Calculated properties

DFT (PBEsol) run on β-MoGe₂, r2SCAN structure finished: ⟨vF⟩ = 4.79 ×10⁵ m/s
HISS run on regular Al-O bond near the interface of Al2O3 on GaN(0001), 1.6 Å into the amorphous Al2O3 from interface 1, the Ga face, (0001), of GaN against Al2O3, total charge 0, reaction: among the atoms of Al-O + HF, a step that breaks O-Al, Al-O and O-Al and forms Ga-O, O-Al, O-Al, O-Al, Al-O and Al-F (remark: one path at one site in one model; not checked against measurements) finished: initial-state energy relative to the isolated neutral site and gas-phase HF = 0.28 eV, FS energy referenced to the separated reactants, neutral site and gas-phase HF = 0.01 eV
rev-vdW-DF2//r2SCAN+rVV10 run on (100)-oriented germanium (2×1 surface, 1 OH + 1 H on each dimer, all OH on one side of the dimer row), etch step (*Ge)2(*GeH)Ge(OH) + HCl(g) → (*Ge)2(*GeH)GeCl + H2O(g) (HCl replacing OH), at the Ge that starts bonded to O at 1.80, Ge at 2.44, Ge at 2.45 and Ge at 2.52 Å, whose 1.80 Å bond breaks, 1.28 nm² cell (remark: r2SCAN+rVV10 missed its lab check on barriers; a higher saddle may lie on the way; the saddle covers only a later part of the step) finished: barrier height above the first point on the reaction path = 0.05 eV, energy of the transition state with respect to the infinitely separated reactants = -0.68 eV, overall energy barrier (largest increase from any state to a subsequent one, including desorption) = 0.59 eV
PBE0-D3(BJ) run on the gas-phase reaction BiH2(iPr) → BiH + C3H8 (remark: not checked against measurements; spin-orbit coupling is treated only roughly) finished: ΔrH(298 K) = -19.3 kJ/mol, reaction entropy ΔSr (298 K, 1 bar) = 129 J/(mol K)
r2SCAN molecular dynamics run on clean Al(100), recoil ejection of Al from the surface, kick 25° from the outward normal at a random open azimuth to the Al atom, which has 8 Al-Al bonds to the surface and is outermost, 1.27 nm² cell at 0 K, one trajectory after a recoil of 5.666 eV finished: backward pull on the Al atom 77.48 fs into the trajectory = 1.09 eV/Å, backward pull on the Al atom 95.29 fs into the trajectory = 0.89 eV/Å, backward pull on the Al atom 117.26 fs into the trajectory = 0.45 eV/Å, backward pull on the Al atom 145.65 fs into the trajectory = 0.23 eV/Å
harmonic transition-state theory on r2SCAN+rVV10//rev-vdW-DF2 run on CH₃CCH* → CH₃CC* + H* on Ru(101̄1) (remark: the same calculation in rev-vdW-DF2 missed its lab check on barriers) finished: log10 of the forward rate constant in s⁻¹ at 200 °C = 9.2, log10 of the forward rate constant in s⁻¹ at 300 °C = 10.0, log10 of the forward rate constant in s⁻¹ at 400 °C = 10.5, log10 kb (s⁻¹ per site, unit coverages) at 300 °C = 5.1, log10 γ at 300 °C, γ = reaction probability per gas-surface collision = 0.0
HSE06 ΔSCF on r2SCAN+rVV10 geometries run on hydroxylated monoclinic HfO2(-111), with 2.3 terminal OH and 2.3 bridging OH per nm², surface Hf atom (bonded to 6 O, and to O of the adsorbate; 1.5 Å below the adsorbate-free surface's top heavy atom) beside intact adsorbed Hf(MeCp)2Me(OMe), coverage 0.76 per nm² (remark: its lab check passed, but had no case like this; its calibration, in a metal, may not carry over; less sure for a transition metal in a compound) finished: Hf 4f7/2 XPS binding energy referred to the vacuum level of the surface before adsorption and calibrated to a single measured peak = 21.42 eV
r2SCAN meta-GGA run on AlN (P63mc), Bi on N's site at the I2 stacking fault on (0001), charge 0 (remark: not checked against measurements) finished: ΔE_seg (site adjacent to the fault plane, nearest position, negative = segregation favored) = -0.434 eV, change in fault energy per 1% of sites, estimated for a dilute random solid solution = 3.1 mJ/m²
a collision-limit estimate on ωB97M-V//PBE0-D3(BJ) run on gas-phase reaction ZnH(OiPr) → Zn(OiPr) + H (remark: not checked against measurements) finished: upper limit of log10 k∞ (k∞ in s⁻¹) at 200 °C = -21.3, upper limit of log10 k∞ (k∞ in s⁻¹) at 300 °C = -14.7, upper limit of log10 k∞ (k∞ in s⁻¹) at 400 °C = -10.0
r2SCAN meta-GGA run on GaN (space group P6_3mc) doped with 9.2×10²⁰ cm⁻³ of Zn replacing 2.08% of the Ga atoms, periodic array of neutral dopants, at the undoped r2SCAN lattice, no spin-orbit coupling (remark: not checked against measurements) finished: Fermi level position below the valence band maximum of the undoped host at the same hole concentration with a jellium background = 0.133 eV
r2SCAN meta-GGA run on zinc-blende SiGe (F-43m), S on Si's site, an ordered alloy, net spin 1 μB at charge +1 and 0 μB at charge 0 (remark: such energies were too low in their lab check) finished: vertical optical emission energy, conduction band to defect, charge +1 before capture = 0.25 eV, vertical optical transition energy for electron ionization at q = 0 = 0.29 eV, vertical PL energy, valence band hole captured by the defect at q = 0 = 0.48 eV, vertical valence-band-to-defect transition energy, initial charge +1 = 0.53 eV
transition-state theory on optB88-vdW//r2SCAN+rVV10 run on pristine (100) surface of TiN, reaction [C5H7O2]* + MoOCl4 → Cl* + [C5H7O2]MoOCl3* at a full inhibitor layer of acetylacetone (enol) (bound by Hacac → C5H7O2* + ½ H2; 3.4 per nm²), 1.78 nm² cell, gas at 10 Pa (remark: not checked against measurements; each molecule is taken to wait as the bound ion; from a constrained structure, not a true saddle; in the adsorbed product the ligand only bridges to the surface; its electronic state is in doubt; the adsorbed precursor is ionized, so this holds only at about one per cell; the product can fall back, so it assumes a further step that takes 1 s; the top may be a constrained point on the way into the layer; with estimated vibrations) finished: lg(r_net / s⁻¹) per site, competing pathways excluded, T = 250 °C = -25.8, lg(r_net / s⁻¹) per site, competing pathways excluded, T = 400 °C = -20.4, lg(r_net / s⁻¹) per site, competing pathways excluded, T = 550 °C = -17.0
r2SCAN+rVV10//rev-vdW-DF2 run on conversion of Ta(CH₃O)₂(NH₃)* to Ta(CH₃OH)(CH₃O)(NH₂)* on N-terminated ε-TaN(101̄1) (remark: this method puts whole depositions too far uphill) finished: reaction energy with each species adsorbed separately = 0.42 eV
r2SCAN+rVV10 run on substitutional point defect Mo_B in an unsupported h-BN monolayer finished: ground-state charge for electron chemical potential at midgap = 0.00 e
PBEsol ΔSCF on r2SCAN+rVV10 geometries run on am-Al₂O₃ with a surface OH concentration of 7.2 per nm², surface O atom (bonded to H and 2 Al; donating an H bond to O; 2.5 Å below the adsorbate-free surface's top heavy atom) beside intact adsorbed thiophene, coverage 0.90 per nm² (remark: its lab check passed, but had no case like this; one small patch, and a learned potential made the glass; the surface is metastable, as it has a lower form; a bond of the surface opens) finished: O 1s XPS binding energy referred to the vacuum level of the surface before adsorption and calibrated to a single measured peak = 537.60 eV, O 1s relative binding energy (substrate line set to zero) = 1.56 eV
PBE0-D3(BJ) run on the gas-phase reaction Co(EtCp)2 + HF → Co(EtCp)F + EtCpH (remark: not checked against measurements; a ground state's spin is unsure) finished: ΔrH(298 K) = 58.8 kJ/mol, reaction entropy ΔSr (298 K, 1 bar) = 83 J/(mol K)
r2SCAN+rVV10//rev-vdW-DF2 run on Al(CH₃CH(CH₂)CH₃)2F adsorbate on the (110) face of CoAl terminated by aluminum and cobalt (remark: the same calculation in rev-vdW-DF2 missed its lab check; some starts fell apart, so it may be short-lived; the slab's lower magnetic state isn't used) finished: adsorption energy E_ads (negative = bound) = -2.25 eV, reaction energy to form it from solid aluminum and gaseous CH₄, HF and H₂ = 2.18 eV
DFT (PBEsol) run on Co (P6₃/mmc, No. 194), brittle cleavage along a (0001) sheet of Si solutes occupying Co lattice sites, 4.78 Si per nm² or 1 per 4 primitive cells of the plane, neutral cell, cut between atomic planes 1.98 Å apart finished: largest local moment μ_max for a cleavage gap opened by 0.25 Å without relaxation = 1.71 μB, largest local moment μ_max for a cleavage gap opened by 0.45 Å without relaxation = 1.74 μB, largest local moment μ_max for a cleavage gap opened by 0.51 Å without relaxation = 1.74 μB, largest local moment μ_max for a cleavage gap opened by 0.65 Å without relaxation = 1.75 μB, largest local moment μ_max for a cleavage gap opened by 0.9 Å without relaxation = 1.76 μB, largest local moment μ_max for a cleavage gap opened by 1.4 Å without relaxation = 1.76 μB
r2SCAN-D4/SMD//B3LYP-D4 run on the aqueous cleavage of the Si-H bond of SiHF2-H by water, 3 further explicit waters, in pure water, associative path (remark: this method missed its lab check; a structure keeps a stray imaginary mode) finished: G(adduct intermediate) − G(separated reactants) at 25 °C = 14.0 kJ/mol
HSE06 on r2SCAN geometries run on indium zinc oxide (amorphous, 5 In per 1 Zn), O atom (bonded to 4 In; 3.98 Å from the defect) at an O vacancy (charge 0; the missing O was bonded to 3 In; nearest metals In at 1.9 Å, In at 2.5 Å, In at 2.5 Å, In at 3.1 Å and In at 3.3 Å) (remark: such values missed their lab check; a learned potential made the glass; it may ionize in a larger cell) finished: ¹⁷O quadrupole coupling C_Q (eQV_zz/h) = -1.65 MHz
r2SCAN meta-GGA run on α-quartz SiO₂, germanium-hydrogen pair (Ge(Si)–Hᵢ), charge +1, C1 symmetry, atom: the defect's H, with 1 O as neighbours finished: H···A distance (A = nearest acceptor faced by O–H, here O) = 1.94 Å, donor–acceptor distance d(O···O) for the closest acceptor faced by O–H = 2.94 Å, O-H···O angle to the nearest acceptor that the O-H bond points toward = 179 deg
r2SCAN-D4//ωB97X-D3(BJ) run on the reactant complex of the gas-phase oxidative addition W(CO)5 + Si2H6 → W(SiH3)2(CO)5, singlet (remark: not checked against measurements) finished: 298 K enthalpy referenced to the isolated reactants = -91.4 kJ/mol
PBEsol ΔSCF on HSE06 geometries run on amorphous SiO₂ with a monoclinic HfO₂(001) overlayer, O atom (bonded to 1 Si at 1.67 Å and 1 Hf at 1.92 Å with an angle of 137°; bonded to the added Hf; 2.4 Å into the amorphous SiO2 from the interface) at interstitial Hf (charge -2; 1.1 Å into the amorphous SiO2 from the interface) in a stack (remark: atoms' shifts narrowly missed their lab check; one small model of the interface; includes a wider rearrangement of the stack; atoms move off their sites) finished: O 1s core-level shift relative to the same atom in the defect-free structure = -2.92 eV, initial-state component of the O 1s CLS vs. the same atom in the defect-free cell = -1.96 eV, ΔEB^final(O 1s), screening term only, vs. the same atom without the defect = -0.96 eV
rev-vdW-DF2 with HSE06 band edges run on tetragonal BaTiO3 (P4mm), interstitial B, with the pure elements as reservoirs (remark: the perfect host is probably unstable at 0 K; a lower state may be missing; not checked against measurements) finished: defect formation enthalpy with the Fermi energy at midgap = -2.02 eV, energetically most favorable charge state, Fermi level halfway between VBM and CBM = 3 e
ωB97X-D3(BJ) run on gaseous Zr(OH)4, name: tetrahydroxozirconium finished: center–ligand internuclear distance R(Zr–O) = 1.934 Å, narrowest O–Zr–O angle = 109 deg, max. bond angle O-Zr-O = 110 deg
scalar-relativistic ωB97M-V run on V + Ga system (two neutral atoms in free space), lowest electronic state found, relative to the separate atoms (remark: not checked against measurements) finished: interatomic potential energy U(r) at r = 2 Å = 0.267 eV, interatomic potential energy U(r) at r = 2.2 Å = -0.661 eV
r2SCAN meta-GGA run on Y-doped wurtzite Zn₀.₆₇Mg₀.₃₃O with Y on 4.17% of cation sites and charge-compensating vacancies on 2.08% of cation sites, stress-free, one quasi-random Zn29Mg16Y2O48 cell, lowest unconstrained path found for polarization reversal in 48 formula units (remark: not checked against measurements) finished: ferroelectric switching barrier = 32.5 meV per formula unit
scalar-relativistic ωB97M-V run on an isolated pair of neutral Mn and Fe atoms, lowest electronic state found, relative to the separate atoms (remark: not checked against measurements) finished: interatomic potential energy U(r) at r = 0.5 Å = 1090.1 eV, interatomic potential energy U(r) at r = 0.6 Å = 549.5 eV, interatomic potential energy U(r) at r = 0.7 Å = 295.4 eV, interatomic potential energy U(r) at r = 0.8 Å = 167.8 eV, interatomic potential energy U(r) at r = 0.9 Å = 97.23 eV, interatomic potential energy U(r) at r = 1 Å = 56.22 eV
r2SCAN meta-GGA run on InGaZnO₄ quenched into the amorphous state at 3 K ps⁻¹, Ga atom (bonded to 4 O; 3.50 Å from the defect) at an O vacancy (charge 0; the missing O was bonded to 1 In, 1 Ga and 1 Zn; nearest metals Ga at 1.5 Å, Zn at 1.8 Å, In at 1.8 Å, In at 3.4 Å and Zn at 3.4 Å) (remark: not checked against measurements; a learned potential made the glass; with the core hole its sign may differ) finished: Ga 1s XPS binding energy shift (initial-state approximation) referenced to the mean of all Ga sites in the defect-free film = -0.44 eV, Ga 1s BE shift (initial state only, same atom, defective minus pristine) = 0.22 eV
ωB97M-V//ωB97X-D3(BJ) run on gaseous GeMeBr2, name: dibromo(methyl)germanium (remark: not checked against measurements) finished: vertical IP = 8.52 eV, IE_ad = 7.48 eV, vertical first electron affinity = 2.14 eV, electron affinity (adiabatic) = 3.02 eV, VDE of the anion = 3.58 eV
PBEsol on r2SCAN+rVV10 geometries run on Hf-substituted rutile TiO₂ (3 Hf_Ti per 8-f.u. cell), one quasi-random cell, stress-free, space group Imm2, the ideal rutile cell's axes a ≤ b (remark: not checked against measurements) finished: average Born effective charge of Ti along the a axis = 5.65 e, mean Born effective charge Z*bb of Ti = 5.65 e, avg. Ti Born effective charge (BEC, cc component) = 7.04 e, average Born effective charge of Hf along the a axis = 5.70 e, mean Born effective charge Z*bb of Hf = 5.70 e, avg. Hf Born effective charge (BEC, cc component) = 6.76 e
r2SCAN + T-matrix and Boltzmann transport run on zinc-blende BP, sodium in an interstitial position (Naᵢ), charge +1, no free-carrier scattering (remark: this method missed its lab check on dopants that give free carriers) finished: lattice thermal conductivity at room temperature for a defect concentration of 1 × 10¹⁷ cm⁻³ = 472 W/mK, kL (300 K, defect conc. 1e18 cm⁻³) = 465 W/mK, lattice thermal conductivity κl (300 K, 1e19 defects/cm³) = 412 W/mK, κph (T = 300 K, N_def = 1 × 10²⁰ cm⁻³) = 242 W/mK, phonon thermal conductivity at room temperature and a defect density of 1 × 10²¹ cm⁻³ = 94.3 W/mK